Simulation summary

According to TM, SnGe2Si3C2 (Cm) has a N(E) within ~0.4 eV of EF of 0.166 states/eV per atom.

According to mBEEF, Al₂Ti₂Hf (No. 127) has a N(E) within ~0.2 eV of EF of 0.996 states/eV per atom.

According to r2SCAN, Fe7Ni3 (C2/m) has a net spin moment of 2.10 μB per atom. When Fe0.7Ni0.3 (alloy) is measured, the saturation moment per atom is 2.272 μB (2 K, mean moment, mainly bcc with minor fcc before annealing).

At the r2SCAN level, neutral antisite Zr on the W sublattice in ordered ZrW₀.₅Mo₀.₅C₂ (No. 10) (32-atom cell) shows an average displacement of first-nearest-neighbor atoms away from the defect site of 0.062 Å and a maximum host-atom displacement of 0.066 Å.

According to PBEsol, Al₂Ti₆O (No. 164) has a softest optical mode frequency at q = 0 (negative if unstable) of 83.14 cm⁻¹.

According to MS-PBEl, Ru₂ZrSiGe (No. 107) has a N(E) within ~0.4 eV of EF of 0.400 states/eV per atom and an energy of mixing ΔE_mix (reference states: ZrRu₂Si₂ and ZrRu₂Ge₂, both in space group I4/mmm) of -2.134 meV atom⁻¹.

At the rVV10 level, Pt₂MnSe₆ (No. 12) shows an E_f of -0.35 eV atom⁻¹.

According to r2SCAN, a neutral Ba monovacancy in In₃ZnPd₄Ba₂ (No. 21) (30-atom cell) has an average displacement of first-nearest-neighbor atoms away from the defect site of -0.040 Å and a maximum host-atom displacement of 0.613 Å.